RPBE on rescaled rev-vdW-DF2 geometries predicts that Al-terminated γ-TiAl(110) with one Al atom replaced by Pt at a depth of 2.7 Å (indices of the four-atom cell) (remark: the same calculation in rev-vdW-DF2 missed its lab check on pure metals) has a reaction energy ΔE for host + Pt(s) → Pt-substituted host + Al(s) of -1.25 eV and an energy of segregation from the corresponding site 5.5 Å deep to this site (negative if favorable) of -0.09 eV.
DFT (r2SCAN) predicts that an O atom (bonded to 2 In and 1 Zn; to 3 In and 1 Zn without the defect; 3.78 Å from the defect) at an O vacancy holding two H (charge +2; as one H on metal and a hydroxyl; the missing O was bonded to 2 In, 1 Ga and 1 Zn; nearest metals Ga at 1.9 Å, Zn at 2.1 Å, In at 2.3 Å, In at 2.5 Å and Zn at 3.3 Å) in a-InGaZnO4 obtained at a quenching rate of 3 K ps⁻¹ (remark: such values missed their lab check; a learned potential made the glass) has a ¹⁷O quadrupolar coupling constant C_Q of 5.04 MHz and an electric field gradient asymmetry parameter of 0.28.
ωB97M-V//ωB97X-D3(BJ) predicts that the reactant adduct in the vapor-phase ligand-exchange step WOCl4 + SiH(CH3)3 → WH(O)Cl3 + SiCl(CH3)3 (singlet) (remark: not checked against measurements) has a relative enthalpy ΔH at 298 K (isolated reactants taken as zero) of -37.3 kJ mol⁻¹.
optB88-vdW//rev-vdW-DF2 predicts that the reaction Ir(CH2CHCH2)(CO)2* → Ir(CH2CHCH2)(CO)* + CO* on Al/Ir-terminated IrAl(110) (remark: this method puts whole depositions too far uphill) has a ΔEr (each adsorbed species calculated separately) of -0.49 eV.
r²SCAN + Boltzmann transport with a constant mean free path gives BaMg2Sn2 (P4/nmm, no. 129) (r2SCAN structure) (remark: this method missed its lab check; a component's sign depends on the scattering that is assumed; may not be converged; so anisotropic that a polycrystal's value can lie far from the mean) an initial slope dρ_H/dB of the ordinary Hall resistivity for B ∥ a at 295 K (negative if electron-like) of 0.953 ×10⁻¹⁰ m³/C, a low-field ordinary RH (295 K, H ∥ c) of 5.70 ×10⁻¹⁰ m³/C and an ordinary Hall coefficient R0 in the weak-field limit at 295 K, averaged over directions (negative for electron-like carriers) of 2.54 ×10⁻¹⁰ m³/C.
transition-state theory on optB88-vdW//r²SCAN+rVV10 predicts that butyltrihydroxysilane adsorbed on bare W(110) surface (1.13 nm² cell) (remark: not checked against measurements; the adsorbed molecule has a nearly broken bond) has an Arrhenius activation energy of molecular desorption at 250 °C of 1.76 eV, a log10 of the molecular desorption rate constant in s⁻¹ at 150 °C of -0.1, a log10 of the molecular desorption rate constant in s⁻¹ at 250 °C of 3.9, a log10 of the molecular desorption rate constant in s⁻¹ at 350 °C of 6.6 and a log10 of the molecular desorption rate constant in s⁻¹ at 450 °C of 8.5.
LAK on r²SCAN geometries gives an O atom (bonded to 1 In and 3 Zn; 2.80 Å from the defect) at an O vacancy holding two H (charge 0; as two H on metals; the missing O was bonded to 1 In and 3 Zn; nearest metals Zn at 1.9 Å, Zn at 1.9 Å, In at 2.1 Å, Zn at 2.2 Å and In at 3.6 Å) in amorphous In-Ga-Zn oxide (In:Ga:Zn = 5:1:6) (remark: such values missed their lab check; a learned potential made the glass) a ¹⁷O quadrupolar coupling constant C_Q of 2.19 MHz.
HISS predicts that a regular Ga atom (as a self-trapping site) near the interface of amorphous SiO2 on amorphous InGaZnO4 (model 2) (4.2 Å into the amorphous InGaZnO4 from interface 1, at a site bonded to 4 O, Fermi level at the VBM of amorphous InGaZnO4) (remark: one site in one model; not checked against measurements) has an E_f(0) vs. as-built neutral site of 0.00 eV.
harmonic transition-state theory on r²SCAN+rVV10//rev-vdW-DF2 predicts that transfer of one Cl atom from adsorbed cyclo[CH(SiCl3)CHCHCHCH] to the surface, giving cyclo[CH(SiCl2)CHCHCHCH]*, on the silicon-terminated (110) facet of Mo3Si (remark: the same calculation in rev-vdW-DF2 missed its lab check on barriers; DFT didn't follow the whole path) has a log10 kf(200 °C) in s⁻¹ of 5.6, a log10 kf(300 °C) in s⁻¹ of 7.0, a log10 kf(400 °C) in s⁻¹ of 7.9, a base-10 logarithm of the per-site reverse rate constant in s⁻¹ at 300 °C and unit coverages of -5.7 and a log10 γ at 300 °C, γ = reaction probability per gas-surface collision of -4.5.
DFT-PBEsol gives the band of the N-H stretch of weakly hydrogen-bonded NH bonded to Al and Si (one mode per cell) at the reacting site after the step N-H* + SiMe3(NMe2) → N-SiMe3* + HNMe2 on AlN(10-10), with one NH2 on each top Al and one H on each top N (0.9 nm² cell) (remark: not checked against measurements; the product may have lower forms) an integrated IR absorption intensity per cell, polarised along the surface normal of 0.1 km/mol.
r²SCAN + a Boltzmann size-effect model predicts that Heusler Cu2ZrAl (Fm-3m, no. 225) ((110) top surface, current along [1-10], single crystal with fully diffuse surfaces) (remark: not checked against measurements; its bulk resistivity comes from a calculation that missed its lab check) has an electrical resistivity as a 5 nm thin film at 295 K of 31.0 μΩ-cm, an electrical resistivity as a 10 nm thin film at 295 K of 23.7 μΩ-cm and an electrical resistivity as a 20 nm thin film at 295 K of 20.1 μΩ-cm.
r²SCAN+rVV10//rev-vdW-DF2 gives CH3CCH* dissociation into CH3C* and CH* on the Al/Rh-terminated RhAl(110) surface (remark: not checked against measurements) a ΔEr (each adsorbed species calculated separately) of 1.49 eV.
r²SCAN+rVV10 predicts that an isolated slab with 6 metal-atom layers built from bulk P21/c ZrO2 in the (-111) orientation (bare, doped with 1 Si for Zr per 44 Å² cell, dopants in the second cation layer) (remark: not checked against measurements) has an average ECN of Si of 4.0, a ⟨d_bond⟩ of Si of 1.657 Å, a ⟨q_Bader⟩ of Si of 3.19 e and an average bond vector change in regions remote from the dopants of 0.02 Å.
ωB97X-D3(BJ) gives gaseous InCl2(StBu)⁺ (doublet, cation of: (tert-butanethiolato)dichloroindium) a ZPE of 3.428 eV.
r²SCAN+rVV10 on r²SCAN geometries predicts that interstitially incorporated Pb in amorphous Al2O3 (charge +2, mean over cells) (remark: not checked against measurements; a learned potential made the glass; a lower path may be missing) has a barrier to diffuse 10 Å from its lowest-energy site of 4.58 eV.
optB88-vdW//PBE0-D3(BJ) predicts that the gas-phase reaction SiI3N(CH3)2 → SiIN(CH3)2 + I2 (remark: not checked against measurements) has an enthalpy of reaction at 298 K of 234.1 kJ mol⁻¹.
DFT (LDA) gives neodymium-doped TiO2 anatase (2 Nd in place of titanium and 1 vacant oxygen site in 12 formula units) (lowest arrangement found, stress-free, space group P1, the ideal anatase cell's axes a ≤ b, single domain at 0 K and fixed strain) (remark: the same calculation in r2SCAN+rVV10 missed its lab check; the anatase cell is partly reconstructed) a minimum principal static relative permittivity of 19.9, a second-largest eigenvalue of the total (electronic + ionic) dielectric tensor of 24.7 and a max. principal static k-value of 27.9.
r²SCAN+rVV10 gives initially bare anatase TiO2(101), after replacing 5.2 O per nm² by S (1.16 nm² cell) a mean net atomic charge (Bader) before modification, surface Ti that gains 1 added S neighbours of 2.32 e, a mean Bader charge of surface Ti bonded to 1 added S, after modification of 2.21 e, an initial mean bond distance to back-bonded O neighbours, intact bonds, for surface Ti that takes up 1 added S of 1.971 Å and a mean bond distance from surface Ti carrying 1 added S to its back-bonded O neighbours, intact bonds, after modification of 1.945 Å.
rev-vdW-DF2 gives the reaction SiH2Cl2* → SiH2Cl* + Cl* on Mo(110) (remark: this method missed its lab check; it probably has a faster way to split) an activation barrier relative to the adsorbed reactant of 0.01 eV and an apparent activation energy relative to the gas-phase reactant of -2.56 eV.
r²SCAN ΔSCF on r²SCAN+rVV10 geometries predicts that a C atom (bonded to H and 2 C; one of 2 alike) of intact adsorbed MgCp2 on bare C54-TiSi2(001) (coverage 0.64 per nm²) (remark: not checked against measurements; the thin slab distorts; the surface is metastable, as it has a lower form; partly dissociated, with a bond stretched by over 18%) has a core-level C 1s binding-energy shift (relative to C bonded to H, 2 C and Mg in gaseous MgCp2, after adding the adsorbate-free surface's work function) of -1.91 eV, an initial-state part of the C 1s shift (relative to C bonded to H, 2 C and Mg in gaseous MgCp2, after adding the adsorbate-free surface's work function) of 0.23 eV and a final-state (screening) part of the C 1s shift (relative to C bonded to H, 2 C and Mg in gaseous MgCp2, after adding the adsorbate-free surface's work function) of -2.14 eV.
r²SCAN+rVV10 + transition-state theory with a kT/h prefactor predicts that silicon dangling bond with two Si neighbors and one O neighbor, near the interface between Si(001) and Al2O3 (0.6 Å into the Si from interface 1, the upper (001) face of Si against Al2O3, total charge 0, reaction: Si-H + H′2 → Si-H′ + HH′) (remark: one path at one site in one model; the same calculation in HSE06 missed its lab check) has a lg(kf/s⁻¹), ZPE-corrected, at 125 °C of -13.1, a lg(kf/s⁻¹), ZPE-corrected, at 400 °C of -2.3, a zero-point-corrected log10 of the reverse reaction rate in s⁻¹ at 125 °C of -13.1 and a zero-point-corrected log10 of the reverse reaction rate in s⁻¹ at 400 °C of -2.3.
r²SCAN-D4//PBE0-D3(BJ) predicts that the gas-phase reaction SbCl3(OH2) → SbCl3 + H2O (remark: not checked against measurements; a ligand is only loosely held) has a bond dissociation enthalpy at 298 K of 30.7 kJ mol⁻¹.
RPBE predicts that oxygen at the coincidence-lattice interface of rhodium (111) with the (0001) face of β-phase Si3N4 (one solute atom per 1.56 nm², matched at 25:3 surface cells, rotated by 30°, Si3N4 strained by 2% and 2%) (remark: the same calculation in r2SCAN missed its lab check; an idealized interface, with no sites tried inside the Si3N4) has a Rice-Wang change in work of separation per solute atom, solute on the Rh fracture surface (negative if embrittling) of -0.60 eV.
scalar-relativistic CCSD(T) predicts that the P–Te pair (neutral atoms, isolated) (lowest electronic state found, classical scattering by the repulsive part of the potential, by centre-of-mass energy) (remark: not checked against measurements) has a cross section for momentum transfer at an energy of 100 eV of 4.36 Å², a cross section for momentum transfer at an energy of 300 eV of 2.55 Å² and a cross section for momentum transfer at an energy of 1000 eV of 1.31 Å².